formula; symmetry; system; method; remark; ¹⁷O isotropic hyperfine coupling constant [MHz]; ¹⁷O axial hyperfine parameter b with A∥ = a + 2b [MHz]
α-quartz SiO2; P3221; Sn on Si's site next to interstitial H, charge 0, spin 1/2, about C1 symmetry, nucleus: O with 2 Si at 1.62 Å, 2.97 Å from the atom with the most spin; r2SCAN on HSE06 geometries; in a test radical the isotropic part was over 25% off the all-electron value; -59.9; -7.48